formula; symmetry; system; functional; remark; result
K2SrZn2S4; C2/m, no. 12; neutral K vacancy, 27 atoms per supercell; DD-RSH-CAM; doubtful: the run may have ended in a false, metastable or unconverged electronic or spin state; "computed widest gap near the Fermi level 3.776 eV; net spin moment of the cell 0.000 μB; largest spin moment on one atom 0.000 μB"
Pb2CdS3; Immm, no. 71; -; evGW0@r²SCAN; -; "computed widest gap near the Fermi level 1.313 eV; computed gap between filled and empty levels 1.313 eV"